Calculated properties

Crystal; Symmetry; Method; Result
Ta2Nb2Rh; I4/mmm; r2SCAN meta-GGA; "mean Bader charge (Ta) 0.54 e; mean Bader charge (Nb) 0.13 e; mean Bader charge (Rh) -1.35 e"
Ag2ZnGa; P4/mmm; r2SCAN meta-GGA; "mean Bader charge (Ag) -0.26 e; mean Bader charge (Zn) 0.34 e; mean Bader charge (Ga) 0.19 e"
Mg5Pt; Cmcm; r2SCAN meta-GGA; "mean Bader charge (Mg) 0.79 e; mean Bader charge (Pt) -3.94 e"
Li14MgSi4; I-42d; r2SCAN meta-GGA; "mean Bader charge (Li) 0.84 e; mean Bader charge (Mg) 1.43 e; mean Bader charge (Si) -3.31 e"
KYGe2Cl8; P-1; r2SCAN+rVV10; "mean Bader charge (K) 0.87 e; mean Bader charge (Y) 2.19 e; mean Bader charge (Ge) 1.20 e; mean Bader charge (Cl) -0.68 e"
Ba3PuZr2O9; P-3m1; r2SCAN+U; "mean Bader charge (Ba) 1.58 e; mean Bader charge (Pu) 2.40 e; mean Bader charge (Zr) 2.64 e; mean Bader charge (O) -1.38 e"
C16H28Cl6MnN4; P-1; r2SCAN+rVV10; "mean Bader charge (N) -1.12 e; mean Bader charge (H) 0.25 e; mean Bader charge (Mn) 1.43 e; mean Bader charge (C) 0.04 e; mean Bader charge (Cl) -0.77 e"
Sr2Ag5Ga5; Pmmm; r2SCAN meta-GGA; "mean Bader charge (Sr) 1.38 e; mean Bader charge (Ag) -0.42 e; mean Bader charge (Ga) -0.13 e"
SrAu9Zn3; C2/m; r2SCAN meta-GGA; "mean Bader charge (Sr) 1.48 e; mean Bader charge (Au) -0.36 e; mean Bader charge (Zn) 0.58 e"
Sr3Pd3Ga2; Cmcm; r2SCAN meta-GGA; "mean Bader charge (Sr) 1.31 e; mean Bader charge (Pd) -1.23 e; mean Bader charge (Ga) -0.11 e"
Ca2Pt4Si3As; P-4m2; r2SCAN meta-GGA; "mean Bader charge (Ca) 1.45 e; mean Bader charge (Pt) -1.39 e; mean Bader charge (Si) 0.89 e; mean Bader charge (As) 0.01 e"
K3Bi2NpTe6; C2/m; r2SCAN+rVV10; "mean Bader charge (K) 0.79 e; mean Bader charge (Bi) 0.90 e; mean Bader charge (Np) 1.69 e; mean Bader charge (Te) -0.98 e"
Ce2Sm2C2I2Br3; C2/m; r2SCAN+rVV10; "mean Bader charge (Ce) 1.60 e; mean Bader charge (Sm) 1.64 e; mean Bader charge (C) -1.39 e; mean Bader charge (I) -0.73 e; mean Bader charge (Br) -0.75 e"
ScRuAl; I4mm; r2SCAN meta-GGA; "mean Bader charge (Sc) 1.48 e; mean Bader charge (Ru) -2.38 e; mean Bader charge (Al) 0.91 e"
Mn4FeCo10Ga5; R-3m; r2SCAN meta-GGA; "mean Bader charge (Mn) 0.53 e; mean Bader charge (Fe) 0.34 e; mean Bader charge (Co) -0.35 e; mean Bader charge (Ga) 0.20 e"
Ca6Pd3Ag; P2_1/m; r2SCAN meta-GGA; "mean Bader charge (Ca) 1.27 e; mean Bader charge (Pd) -2.00 e; mean Bader charge (Ag) -1.60 e"
SrIrB; Cmce; r2SCAN meta-GGA; "mean Bader charge (Sr) 1.40 e; mean Bader charge (Ir) -1.29 e; mean Bader charge (B) -0.11 e"
CaAl2Br8; C2/c; r2SCAN+rVV10; "mean Bader charge (Ca) 1.57 e; mean Bader charge (Al) 2.36 e; mean Bader charge (Br) -0.79 e"
LaRh6GeSb3; P-6m2; r2SCAN meta-GGA; "mean Bader charge (La) 1.54 e; mean Bader charge (Rh) -0.43 e; mean Bader charge (Ge) 0.41 e; mean Bader charge (Sb) 0.22 e"
Ir6Ga5Al; Immm; r2SCAN meta-GGA; "mean Bader charge (Ir) -1.11 e; mean Bader charge (Ga) 0.88 e; mean Bader charge (Al) 2.26 e"
C4H10DyN3O12; P-1; r2SCAN+rVV10; "mean Bader charge (Dy) 2.33 e; mean Bader charge (C) 1.02 e; mean Bader charge (O) -0.93 e; mean Bader charge (N) 0.22 e; mean Bader charge (H) 0.41 e"
BiGaO4; Cmmm; r2SCAN meta-GGA; "mean Bader charge (Bi) 2.65 e; mean Bader charge (Ga) 2.05 e; mean Bader charge (O) -1.17 e"
Fe3CuSb8; P2/m; r2SCAN meta-GGA; "mean Bader charge (Fe) 0.07 e; mean Bader charge (Cu) -0.06 e; mean Bader charge (Sb) -0.02 e"
HfRhPtZn; F-43m; r2SCAN meta-GGA; "mean Bader charge (Hf) 1.84 e; mean Bader charge (Rh) -0.85 e; mean Bader charge (Pt) -1.39 e; mean Bader charge (Zn) 0.40 e"